rev-vdW-DF2 predicts that atomic H on Cp-precovered Ir(211) (2.2 Cp/nm²) (1.82 nm² cell) (remark: this method missed its lab check on clean surfaces; the clean surface's cell may differ in width) has a change in adsorption energy from the clean surface (positive if weaker) of 0.19 eV.